## C-type yttria, oxygen vacancy next to nitrogen replacing oxygen, q = +1
r²SCAN results
Y Bader charge (one atom, 1.8 Å from the defect center): 2.05 e
mean Bader charge on 2 Y atoms at 3.0 Å from the defect centre: 2.17 e
mean Bader charge on 2 Y atoms at 3.1 Å from the defect centre: 2.16 e
O Bader charge (one atom, 3.3 Å from the defect center): -1.48 e
O Bader charge (one atom, 3.4 Å from the defect center): -1.48 e
mean Bader charge on 2 O atoms at 3.6 Å from the defect centre: -1.45 e